Within RPBE ΔSCF on r2SCAN+rVV10 geometries, a C atom (in C8H20N2Si; bonded to 3 H and C; C-C 1.52 Å; one of 3 alike) of reacted SiH2(NHtBu)2 (split into C8H21N2Si (on Ru) and H (on Ru)) on bare Ru(0001) (coverage 0.63 per nm²) (remark: not checked against measurements; other products may be lower) is found to have a core-level C 1s binding-energy shift (relative to C bonded to 3 H and C in gaseous SiH2(NHtBu)2, after adding the adsorbate-free surface's work function) of -0.79 eV. Within PBEsol ΔSCF on r2SCAN+rVV10 geometries, a C atom (in C4H11HfO3; bonded to 3 H and C; one of 2 alike) of the adsorbed product of the step O-Hf(OEt)3* + H2O → O-Hf(OH)(OEt)2* + EtOH (earlier: Hf(OEt)4 monomer binds at O-H and loses OEt as EtOH) on α-cristobalite SiO2(101) with 4.9 single silanols per nm² (coverage 0.61 per nm²) (remark: not checked against measurements; the product may have lower forms) is found to have a core-level C 1s binding-energy shift (relative to C bonded to 3 H and C in gaseous Hf(OEt)4) of -0.12 eV.